When iron on the titanium site (Fe_Ti) in anatase titania (q = -1, S = 5/2, near-D2d symmetry) is calculated with PBEsol on HSE06 geometries, the net unpaired spin on all iron atoms combined is 3.97 electrons, the net unpaired spin on all oxygen atoms combined is 0.80 electrons and the net unpaired spin on all titanium atoms combined is 0.23 electrons. When iron on the silicon site (Fe_Si) in α-quartz silicon dioxide in #154 (0 charge state, S = 2, near-C2 symmetry) is calculated with r2SCAN on HSE06 geometries, the net unpaired spin on all iron atoms combined is 3.31 electrons, the net unpaired spin on all oxygen atoms combined is 0.63 electrons and the net unpaired spin on all silicon atoms combined is 0.06 electrons. We ran HSE06 hybrid DFT on iron on the gallium site next to a missing gallium atom (Fe_Ga–v_Ga) in GaN (gallium(III) nitride) (-2 charge state, S = 3, near-C1 symmetry) and found that its net unpaired spin on all iron atoms combined is 4.07 electrons, its net unpaired spin on all gallium atoms combined is 0.10 electrons and its net unpaired spin on all nitrogen atoms combined is 1.83 electrons. When iron on the indium site (Fe_In) in c-indium(III) oxide (net charge +2, electron spin 3/2, host In site with 6 bonds to O averaging 2.18 Å, symmetry close to S₆) is calculated with r2SCAN on HSE06 geometries, the net unpaired spin on all iron atoms combined is 2.80 electrons, the net unpaired spin on all indium atoms combined is 0.04 electrons and the net unpaired spin on all oxygen atoms combined is 0.16 electrons. We ran r2SCAN on HSE06 geometries on iron on the silicon site (Fe_Si) in sinoite (disilicon dinitride oxide) (spin-3/2 center with charge +1 and roughly C1 symmetry) (remark: the ground state is unsure) and found that its net unpaired spin on all iron atoms combined is 2.55 electrons, its net unpaired spin on all nitrogen atoms combined is 0.19 electrons, its net unpaired spin on all oxygen atoms combined is 0.17 electrons and its net unpaired spin on all silicon atoms combined is 0.08 electrons. When tin at a substitutional site next to interstitial iron (Sn_Si–Feᵢ) in Si (silicon) (net charge +1, spin state S = 3/2, defect symmetry ~C2v) is calculated with PBEsol on HSE06 geometries, the net unpaired spin on all iron atoms combined is 2.14 electrons, the net unpaired spin on all silicon atoms combined is 0.81 electrons and the net unpaired spin on all tin atoms combined is 0.05 electrons. When iron on the hafnium site (Fe_Hf) in monoclinic hafnia in #14 (0 charge state, S = 2, near-C1 symmetry) is calculated with HSE06 hybrid DFT (remark: the ground state is unsure), the net unpaired spin on all iron atoms combined is 3.78 electrons, the net unpaired spin on all hafnium atoms combined is 0.03 electrons and the net unpaired spin on all oxygen atoms combined is 0.19 electrons.